Calculated properties

Task: estimate the r2SCAN result for BaCa2Mg (P4mm).
Answer: CIE 1976 lightness 80, a* 7, b* coordinate in CIELAB colour space 3 and CIELAB chroma 8